{"compound": "Au3Ag3Sn2", "space_group": "P-6m2", "system": "V_Au×, 24-atom supercell", "method": "DFT (PBE)", "DOS within ~0.4 eV of E_F [states/eV per atom]": 0.292}